Computed values

Compound & Space group & Case & Functional & Remark & Result & experiment \\
\hline
rhombohedral InGaAl₂O₆ & R3 & - & LDA & - & V/N 9.5 Å^3/atom & - \\
Cs$_2$GeCS & P$\bar{6}$m2 & substitutional Sb impurity at the Ge site, 1/7 substitution & PBEsol & - & ΔE$_{sub}$ 0.00 eV & - \\
SrCa5 & C2/m & (100) surface, 6.5 Å film & PBE & - & γ$_{surf}$ 0.42 J/m² & - \\
TlGaSeTe & R3m & nanosheet, 1-layer slab & MACE-MPA-0+D3(BJ) (machine-learned potential) & - & cleaving energy 0.38 J/m² & - \\
intermetallic Ti$_3$Sn & Pm$\bar{3}$m & (111) surface, t$_{film}$ = 9.6 Å & LDA & - & E$_{vac}$ − E$_F$ 4.55 eV & - \\
intermetallic SrTl & P4/mmm & substitutional K impurity at the Sr site, +2.4% (001) epitaxial strain, dopant fraction 1/16 & PBEsol & - & ΔE$_{sub}$ 1.02 eV & - \\
21R-carborundum & R3m & - & PBE & - & calculated largest energy gap near the Fermi level 2.087 eV; calculated E$_{gap}$ (HOMO-LUMO) 2.087 eV & band gap = 2.86 eV (21R, 4.2 K, indirect, exciton gap (exciton binding energy not added)) \\
ordered Ga$_{0.2}$Al$_{0.8}$As & Imm2 & - & PET-OMat-S (machine-learned potential) & - & K$_0$ 65 GPa & - \\
InGaSeTe & Cm & - & r²SCAN+D3(BJ)-ATM+SOC & doubtful: it includes the strain energy of another functional's geometry & formation energy per atom -0.50 eV atom⁻¹ & - \\
ordered Ge$_{1.5}$Si$_{1.5}$N$_4$ & P$\bar{6}$ & - & HSE06@PBE & - & calculated largest energy gap near the Fermi level 4.763 eV; calculated E$_{gap}$ (HOMO-LUMO) 4.763 eV & - \\
W$_2$MoGeSi$_5$ & Cm & (010) surface, t$_{film}$ = 9.1 Å & PBE & - & D(E) averaged from about 0.2 eV below to about 0.2 eV above E$_F$ 0.521 states/eV per atom & - \\
indium aluminum nitride InAl$_2$N$_3$ & - & (11$\bar{2}$0)-oriented film, ~10 Å thick, indexed on the ordered crystal's axes & PBE & - & unit cell dimension a 5.637 Å; b-axis length 8.083 Å; mean nearest-neighbour distance 1.905 Å; vertical distance between the top and bottom atoms 8.819 Å & - \\
PbGe7 & Pmm2 & Sb substituting for Ge (site 4 of 5), 1 in 28 & PET-MAD-S 1.6 (machine-learned potential) & - & ΔE$_{sub}$ 0.28 eV & - \\
Zr2Pt2SiGe3 & Pm & - & r2SCAN & - & calculated E$_g$ 0.00 eV & - \\
Ba$_4$HfZrPb$_2$O$_{12}$ & I4/mmm & - & PBEsol & doubtful: the cell and its end members may not have kept one structure & enthalpy of mixing ΔH$_{mix}$ from the P4/mmm end members Ba$_2$ZrPbO$_6$ and Ba$_2$HfPbO$_6$ -0.173 meV atom⁻¹ & - \\
cadmium lead tin sulfide Cd$_3$PbSn$_2$S$_6$ & Pm & - & PET-MAD-S 1.6 (machine-learned potential) & - & V/N 22.9 Å^3/atom & - \\
HfO$_2$ (hafnium dioxide) & P4$_2$/nmc & (100) surface, t$_{film}$ = 5.4 Å & HSE06@PBE & - & calculated E$_g$ 4.29 eV & HfO2 (phase not stated): band gap = 5.6 eV (approximate, gate dielectric) \\
Ga$_3$AsSb$_2$ & Imm2 & substitutional Ge impurity at the Ga site (next to 2 As and 2 Sb), 1/15 substitution & PBEsol & - & ΔE$_{sub}$ 1.04 eV & - \\
wurtzite InAs & P63mc & (10-10) surface, 11.3 Å film & PBE & - & CBM depth below vacuum 4.35 eV & InAs (cubic, F-43m): electron affinity = 4.9 eV \\
TaMo$_3$S$_5$Se$_3$ & P3m1 & substitutional In impurity at the Mo site (next to 6 S), 11.1% In-doped & rev-vdW-DF2 & doubtful: differences from other cells or methods may come from unequal k-meshes, smearings or other settings & total spin moment m$_s$ of the cell 0.261 Bohr magnetons & - \\
Ga$_2$AlP$_2$As & P3m1 & (11$\bar{2}$0) surface, t$_{film}$ = 7.8 Å & PBE & - & CBM depth below vacuum 4.11 eV & - \\
Ga$_6$P$_5$As & P3m1 & substitutional Si impurity at the P site (site 1 of 5), 20% Si-doped & PBEsol & - & unit cell dimension a 3.857 Å; cell parameter along the c axis 19.32 Å; ⟨d$_{NN}$⟩ (dopant site, 4-fold coordination) 2.435 Å; volume change per atom 1.250 % & - \\
ordered AlSe$_{0.5}$S$_{0.5}$ & P6$_3$mc & - & PET-OMAD-S+D3(BJ) (machine-learned potential) & - & wavenumber of the lowest-lying optical phonon at the Brillouin zone centre (negative if imaginary) 30.17 cm^-1 & - \\
LaYO3 & P3m1 & (11-20) surface, 7.6 Å film & LDA & - & calculated E$_g$ 2.88 eV & - \\